Simulation summary

Crystal, Case, Method, Remark, Result
interstitial hydrogen near the HfSiO₄/Si(001) heterointerface, "7.9 Å into the Si from interface 2 (lower Si(001) face against HfSiO₄), q=+1 bonding 2 Si, q=-1 bonding 1 Si", HSE06, one site in one model; this method missed its lab check, effective correlation energy U for defect charge q = 0 -0.10 eV
interstitial O near the interface of orthorhombic HfO2(100) on amorphous SiO2, "4.8 Å into the amorphous SiO2 from interface 1, bonded to 2 Si at charge 0, bonded to 2 Si at charge -2", r²SCAN, one site in one model; the defect moves or rebonds away from this site; its depth differs with its charge; the same calculation in HSE06 missed its lab check, effective correlation energy U for defect charge q = -1 -0.44 eV
silicon vacancy (V_Si) in the vicinity of the Si(111)-SiO₂ interface, "3.8 Å on the Si side of interface 2, site bonded to 4 Si atoms", HSE06, one site in one model; a nearby site is lower; a lower state of another sort isn't counted; includes a wider rearrangement of the stack; the defect moves or rebonds away from this site; this method missed its lab check, effective correlation energy U for defect charge q = 0 1.51 eV; effective correlation energy U for defect charge q = -1 0.03 eV
P-on-In substitution close to the interface of a pseudomorphic In₀.₅Ga₀.₅As layer on InP(001), "6.8 Å from interface 1 on the InP side, site with 4 P neighbors", HISS, one site in one model; the same calculation in HSE06 missed its lab check, effective correlation energy U for defect charge q = +1 0.14 eV; effective correlation energy U for defect charge q = 0 0.73 eV